DFT-r2SCAN run on Zn0.48In0.38Sn0.14O1.33 glass (remark: a learned potential made the glass) finished: low-frequency dielectric constant = 14.330